r2SCAN predicts that a C atom occupying a N lattice site (next to 2 Si and 2 Sn) in Sn3GeSi2N8 [R3m, rhombohedral] (1-in-16 replacement) has a substitution energy of 3.09 eV.

vdW-DF-cx gives Ti substituting for Nb in TaNbW2 [F-43m] (1 in 8) an electronic density of states near the Fermi level (within about 0.4 eV) of 0.743 states/eV per atom.